Computed values

Compound; Space group; System; experimental value; Functional; Result
ordered Mg0.5Zn0.5O; #160; Ga substituting for Zn, biaxial ε∥ = +3% in (0001) ({111} in cubic indices), 1/7 substitution; -; DFT-PBE; "lattice constant a 3.369 Å; lattice constant c 15.66 Å; mean distance from the doped site to its 4 nearest neighbours 1.929 Å; change in volume per atom 0.472 %"
Cs2CuNbSe4; #70; Zn substituting for Cu, doped with 16.7% zinc; -; DFT-PBEsol; "lattice constant a 5.808 Å; lattice constant b 14.33 Å; lattice constant c 25.18 Å; mean distance from the doped site to its 4 nearest neighbours 2.438 Å; change in volume per atom 0.720 %"
alpha-lanthanum dicarbide; -; N substituting for C, on 1 of 16 sublattice sites; -; DFT (r2SCAN); "lattice constant a 3.939 Å; lattice constant c 6.542 Å; mean distance from the doped site to its nearest neighbour 1.275 Å; change in volume per atom -1.037 %"
sellaite (magnesium fluoride); -; Ag substituting for Mg, +1.5% biaxial strain in the (001) plane, 1/8 doping; -; DFT-PBE; "lattice constant a 4.754 Å; lattice constant c 3.150 Å; mean distance from the doped site to its 6 nearest neighbours 2.221 Å; change in volume per atom 3.026 %"
ordered MoS0.75Te1.25; #6; Br substituting for S (site 1 of 3), on 1 of 6 sublattice sites; -; rev-vdW-DF2; "lattice constant a 5.864 Å; lattice constant b 3.402 Å; lattice constant c 13.89 Å; mean distance from the doped site to its 3 nearest neighbours 2.628 Å; change in volume per atom 0.677 %"
BaIr2P2; I4/mmm; Ca substituting for Ba, 1 in 5; -; DFT-PBEsol; "lattice constant a 3.935 Å; lattice constant c 12.31 Å; mean distance from the doped site to its 20 nearest neighbours 3.554 Å; change in volume per atom -1.789 %"
Föppl-structure lithium peroxide; -; N substituting for O, on 1 of 16 sublattice sites; -; DFT-PBE; "lattice constant a 3.167 Å; lattice constant c 7.714 Å; mean distance from the doped site to its nearest neighbour 1.432 Å; change in volume per atom 0.966 %"
chalcopyrite AgInSe2; I-42d; Ge substituting for In, 12.5% Ge; -; DFT-PBEsol; "lattice constant a 6.056 Å; lattice constant c 11.85 Å; mean distance from the doped site to its 4 nearest neighbours 2.530 Å; change in volume per atom -0.584 %"
ScBi2SbTe6; Cm; -; -; PBE+D3(BJ); "lattice constant a 20.25 Å; lattice constant b 4.259 Å; lattice constant c 7.455 Å; density 7.023 g/cm³; mean distance to the nearest neighbour 2.966 Å; β of the conventional cell 96.67 °"
Pt5Au3; I4/mmm; -; -; DFT-PBE; "lattice constant a 5.676 Å; lattice constant c 8.153 Å"
α-cristobalite silica; -; -; a = 4.97, c = 6.94 Å (low-cristobalite); DFT-PBE; "lattice constant a 5.092 Å; lattice constant c 7.113 Å"
ordered MgGe0.5Si0.5N2; #7; -; -; DFT-PBEsol; "lattice constant a 5.087 Å; lattice constant b 5.388 Å; lattice constant c 8.278 Å"
PtSe2 (platinum diselenide); -; two-dimensional crystal; -; DFT-PBE; "lattice constant a 3.749 Å; mean distance to the nearest neighbour 2.529 Å; height between the outermost atoms 2.614 Å; mean distance from Se to its 3 nearest neighbours 2.529 Å"
Si (silicon); -; Al at a substitutional site, on 1 of 32 sublattice sites; -; DFT-PBEsol; "lattice constant a 5.450 Å; mean distance from the doped site to its 4 nearest neighbours 2.425 Å; change in volume per atom 0.775 %"
IrO2 (iridium oxide); #136; -; a = 4.49, c = 3.14 Å (rutile); DFT (r2SCAN); "lattice constant a 4.507 Å; lattice constant c 3.178 Å"
La3YO6; #156; F substituting for O (site 2 of 6), doped with 5.56% fluorine; -; DFT-PBE; "lattice constant a 3.881 Å; mean distance from the doped site to its 4 nearest neighbours 2.494 Å; change in volume per atom 0.272 %"
InPb; #119; -; -; DFT-PBEsol; "lattice constant a 5.969 Å; lattice constant c 3.226 Å; density 9.304 g/cm³; mean distance to the nearest neighbour 3.092 Å; mean distance from Pb to its 6 nearest neighbours 3.136 Å"
CdI2-type MgBr2; P-3m1; -; a = 3.81, c = 6.26 Å (CdI2 type), density = 3720 kg/m³ (298 K); PBE+D3(BJ); "lattice constant a 3.817 Å; lattice constant c 6.265 Å; density 3.868 g/cm³; mean distance to the nearest neighbour 2.672 Å; mean spacing of the layers 6.265 Å"
ordered In0.5Ga0.5AlO3; #8; Cl substituting for O (next to 2 Al, 1 Ga and 1 In), on 1 of 18 sublattice sites; -; DFT-PBEsol; "lattice constant a 12.61 Å; lattice constant b 3.096 Å; lattice constant c 6.043 Å; mean distance from the doped site to its 4 nearest neighbours 2.479 Å; change in volume per atom 6.165 %"
TaNbVC3; #174; -; -; DFT-PBEsol; "lattice constant a 5.050 Å; lattice constant c 2.958 Å; density 9.173 g/cm³; mean distance to the nearest neighbour 2.094 Å; mean distance from C to its 5 nearest neighbours 2.119 Å"
ordered Sc0.75In0.25N; #12; Zr substituting for Sc (site 1 of 3), doped with 8.33% zirconium; -; DFT-PBEsol; "lattice constant a 21.00 Å; lattice constant b 3.200 Å; lattice constant c 5.543 Å; mean distance from the doped site to its 6 nearest neighbours 2.224 Å; change in volume per atom 0.304 %"
GaAl2AsSb2; #156; Te substituting for Sb (next to 1 Al and 3 Ga), on 1 of 8 sublattice sites; -; DFT-PBE; "lattice constant a 4.312 Å; lattice constant c 10.51 Å; mean distance from the doped site to its 4 nearest neighbours 2.765 Å; change in volume per atom 1.276 %"
GaP; -; (110) film, about 10 Å thick; -; DFT-PBEsol; "lattice constant a 3.844 Å; lattice constant b 5.437 Å; mean distance to the nearest neighbour 2.336 Å; height between the outermost atoms 8.103 Å"
NiZnAl4; I422; -; -; DFT-PBEsol; "lattice constant a 6.044 Å; lattice constant c 4.786 Å; density 4.407 g/cm³; mean distance to the nearest neighbour 2.513 Å; shortest distance between two atoms 2.393 Å"
Ti2NbN3; #139; -; -; DFT (r2SCAN); "lattice constant a 3.047 Å; lattice constant c 12.89 Å; density 6.401 g/cm³; mean distance to the nearest neighbour 2.110 Å; shortest distance between two atoms 2.087 Å"
ordered InP0.8As0.2; #160; -; -; DFT-PBE; "lattice constant a 4.246 Å; lattice constant c 51.98 Å; density 4.744 g/cm³; mean distance to the nearest neighbour 2.588 Å; shortest distance between two atoms 2.579 Å"
geikielite (magnesium titanate); -; Nb substituting for Ti, doped with 12.5% niobium; -; DFT (r2SCAN); "lattice constant a 5.076 Å; lattice constant c 13.90 Å; mean distance from the doped site to its 6 nearest neighbours 1.999 Å; change in volume per atom 1.146 %"
In5AlSb6; #6; -; -; DFT (LDA); "lattice constant a 7.819 Å; lattice constant b 4.550 Å; lattice constant c 11.09 Å; density 5.604 g/cm³; mean distance to the nearest neighbour 2.749 Å; β of the conventional cell 90.10 °"
hexagonal lithium iodate; -; Ti substituting for I, on 1 of 6 sublattice sites; -; DFT-PBE; "lattice constant a 5.422 Å; lattice constant c 5.127 Å; mean distance from the doped site to its 3 nearest neighbours 1.799 Å; change in volume per atom -6.343 %"
HfNb2CN2; #164; -; -; DFT-PBEsol; "lattice constant a 3.143 Å; lattice constant c 7.706 Å"
β-tin nitride; #176; -; Sn3N4 (γ, spinel, Fd-3m): density = 7.42 g/cm³; DFT (r2SCAN); "lattice constant a 8.857 Å; lattice constant c 3.439 Å; density 5.859 g/cm³; mean distance to the nearest neighbour 2.032 Å; shortest distance between two atoms 2.028 Å"
ordered W0.5Mo0.5Te2; -; two-dimensional crystal; -; DFT-PBE; "lattice constant a 3.488 Å; lattice constant b 6.341 Å; height between the outermost atoms 4.161 Å"